Calculated properties

crystal & space group & system & functional & theoretical smallest valence-to-conduction band gap at the same k-point [eV] \\
\hline
MgZn2S3 & I-4m2 & at 2 GPa & HSE & 3.801 \\